Computed values

Within ωB97M-V//ωB97X-D3(BJ), gaseous PF2Br (name: bromodifluorophosphine) is found to have a Br 4p character of the vertically ionized orbital of 51 %, a P 3p character of the vertically ionized orbital of 20 %, a P 3s character of the vertically ionized orbital of 16 %, a F 2p character of the vertically ionized orbital of 10 % and a r$_{rms}$ (ionized orbital, vertical ionization) of 1.8 Å.

Within ωB97M-V//ωB97X-D3(BJ), gaseous GeMe2Br2 (name: dibromodimethylgermane) is found to have a Br 4p character of the vertically ionized orbital of 68 %, a C 2p character of the vertically ionized orbital of 25 % and a r$_{rms}$ (ionized orbital, vertical ionization) of 2.3 Å.

Within ωB97M-V//ωB97X-D3(BJ), gaseous TiBr4 (name: titanium tetrabromide) is found to have a Br 4p character of the vertically ionized orbital of 100 % and a r$_{rms}$ (ionized orbital, vertical ionization) of 2.5 Å.

Within ωB97M-V//ωB97X-D3(BJ), gaseous MnOBr (name: bromooxomanganese) (remark: spin-contaminated) is found to have a Br 4p character of the vertically ionized orbital of 69 %, an O 2p character of the vertically ionized orbital of 18 %, a Mn 3d character of the vertically ionized orbital of 12 % and a r$_{rms}$ (ionized orbital, vertical ionization) of 2.0 Å.

gaseous GaBr3(SMe2) (name: tribromo(dimethyl sulfide)gallium) was studied in ωB97M-V//ωB97X-D3(BJ), where its Br 4p character of the vertically ionized orbital equals 98 % and its r$_{rms}$ (ionized orbital, vertical ionization) equals 2.3 Å.

Within ωB97M-V//ωB97X-D3(BJ), gaseous POBr3 (name: tribromooxophosphorus) is found to have a Br 4p character of the vertically ionized orbital of 64 %, an O 2p character of the vertically ionized orbital of 34 % and a r$_{rms}$ (ionized orbital, vertical ionization) of 2.1 Å.

Within ωB97M-V//ωB97X-D3(BJ), gaseous CF2Br2 (name: dibromodifluoromethane) is found to have a Br 4p character of the vertically ionized orbital of 100 % and a r$_{rms}$ (ionized orbital, vertical ionization) of 2.0 Å.

Within ωB97M-V//ωB97X-D3(BJ), gaseous BrCl (name: bromine monochloride) is found to have a Br 4p character of the vertically ionized orbital of 64 %, a Cl 3p character of the vertically ionized orbital of 36 % and a r$_{rms}$ (ionized orbital, vertical ionization) of 1.6 Å.

Within ωB97M-V//ωB97X-D3(BJ), gaseous GeBr2 (name: dibromogermylene) is found to have a Br 4p character of the vertically ionized orbital of 61 %, a Ge 4s character of the vertically ionized orbital of 20 %, a Ge 4p character of the vertically ionized orbital of 17 % and a r$_{rms}$ (ionized orbital, vertical ionization) of 2.1 Å.

Within ωB97M-V//ωB97X-D3(BJ), gaseous C2F5Br (name: bromopentafluoroethane) is found to have a Br 4p character of the vertically ionized orbital of 94 %, a F 2p character of the vertically ionized orbital of 4 % and a r$_{rms}$ (ionized orbital, vertical ionization) of 1.3 Å.

Within ωB97M-V//ωB97X-D3(BJ), gaseous SiCl2Br2 (name: dibromodichlorosilane) is found to have a Br 4p character of the vertically ionized orbital of 94 %, a Cl 3p character of the vertically ionized orbital of 5 % and a r$_{rms}$ (ionized orbital, vertical ionization) of 2.2 Å.

gaseous HOBr (name: hypobromous acid) was studied in ωB97M-V//ωB97X-D3(BJ), where its Br 4p character of the vertically ionized orbital equals 67 %, its O 2p character of the vertically ionized orbital equals 32 % and its r$_{rms}$ (ionized orbital, vertical ionization) equals 1.4 Å.

Within ωB97M-V//ωB97X-D3(BJ), gaseous AlBr3(NCMe) (name: (acetonitrile)tribromoaluminium) is found to have a Br 4p character of the vertically ionized orbital of 100 % and a r$_{rms}$ (ionized orbital, vertical ionization) of 2.5 Å.

Within ωB97M-V//ωB97X-D3(BJ), gaseous SiBr4 (name: silicon tetrabromide) is found to have a Br 4p character of the vertically ionized orbital of 100 % and a r$_{rms}$ (ionized orbital, vertical ionization) of 2.4 Å.

gaseous SnOBr (name: bromooxotin) was studied in ωB97M-V//ωB97X-D3(BJ), where its Br 4p character of the vertically ionized orbital equals 29 %, its O 2p character of the vertically ionized orbital equals 26 %, its Sn 5s character of the vertically ionized orbital equals 24 %, its Sn 5p character of the vertically ionized orbital equals 19 % and its r$_{rms}$ (ionized orbital, vertical ionization) equals 2.1 Å.

Within ωB97M-V//ωB97X-D3(BJ), gaseous TiClBr3 (name: tribromochlorotitanium) is found to have a Br 4p character of the vertically ionized orbital of 100 % and a r$_{rms}$ (ionized orbital, vertical ionization) of 2.5 Å.